Simulation summary

Calculations on Nb2CuAl3 in R-3m with N12 yield a softest optical mode frequency at q = 0 (negative if unstable) of 159.0 1/cm.
Calculations on Mg6STe5 in P3m1 with PBEsol yield a softest optical mode frequency at q = 0 (negative if unstable) of 22.77 1/cm, an average high-frequency dielectric constant of 5.433, an onset energy of strong light absorption (abs. coeff. 10/μm) of 3.476 eV, a power reflection coefficient at 589 nm of 21.32 %, a refractive index n (λ = 589 nm) of 2.714 and an optical constant k at λ = 589 nm of 0.053.
With PET-OMat-S (machine-learned potential), we obtain for K5CuAs2 in R-3m a softest optical mode frequency at q = 0 (negative if unstable) of 43.16 1/cm.
Calculations on RuAgCo2Al4 in I4/mmm with PBEsol yield a softest optical mode frequency at q = 0 (negative if unstable) of 124.7 1/cm.
Calculations on MgHg4Zn3Te8 in P3m1 with PET-MAD-S 1.6 (machine-learned potential) yield a softest optical mode frequency at q = 0 (negative if unstable) of 11.69 1/cm.
Calculations on C48H20Cl4 in P-1 (at 2 GPa) with rVV10 yield a softest optical mode frequency at q = 0 (negative if unstable) of 44.02 1/cm.
Calculations on Cu8Ge in I4/mmm with PET-MAD-S 1.6 (machine-learned potential) yield a softest optical mode frequency at q = 0 (negative if unstable) of 125.3 1/cm.
With PET-OMat-S (machine-learned potential), we obtain for Pt2ZnGa2 in P-3m1 a softest optical mode frequency at q = 0 (negative if unstable) of 80.36 1/cm.
Calculations on Cr5Ni in Cmmm with MEAM (force field) yield a softest optical mode frequency at q = 0 (negative if unstable) of 137.9 1/cm.
With PBEsol, we obtain for Sr2SnIrO6 in C2/m a softest optical mode frequency at q = 0 (negative if unstable) of 80.84 1/cm.
Calculations on Cu2In5 in C2/m with SevenNet-0 (machine-learned potential) (remark: doubtful: it relaxed to a cell whose proportions differ from the given one's by over 8%) yield a softest optical mode frequency at q = 0 (negative if unstable) of 14.06 1/cm.
Calculations on CsSrSb in P63/mmc with r2SCAN yield a softest optical mode frequency at q = 0 (negative if unstable) of 51.59 1/cm.
With MACE-MPA-0 (machine-learned potential), we obtain for Mn2Fe5Pt in Imm2 (remark: not the ground state) a softest optical mode frequency at q = 0 (negative if unstable) of 60.20 1/cm.
Calculations on In4MgS3 in P2/c with PET-OMAD-S (machine-learned potential) yield a softest optical mode frequency at q = 0 (negative if unstable) of 11.28 1/cm.
With PET-OMat-S (machine-learned potential), we obtain for Ti2Ag3 in I4/mmm a softest optical mode frequency at q = 0 (negative if unstable) of 91.39 1/cm.
Calculations on RuPt2AgRh4 in R-3m with MACE-MPA-0 (machine-learned potential) yield a softest optical mode frequency at q = 0 (negative if unstable) of -57.90 1/cm.